Calculated properties

Within DSH, rhombohedral sulphur ((0001) in-plane biaxial strain of +2.25%, no out-of-plane cell relaxation) is found to have a calculated E$_{gap}$ of 4.38 eV. Experiment gives unstrained S (native sulfur, Fddd) a band gap of 2.6 eV (approximate).